- WMoSe4 [P-6m2], +2% equibiaxial strain in (0001): PBE+D3(BJ) directionally averaged hole effective mass (harmonic mean) 0.772 m_e, strain energy per atom 10.50 meV per atom, mean biaxial stress (tension positive) 4.214 GPa
- MnCo7 [P4/mmm], +2.4% equibiaxial strain in (001): PET-OMat-S (machine-learned potential) strain energy per atom 6.650 meV per atom, mean biaxial stress (tension positive) 3.698 GPa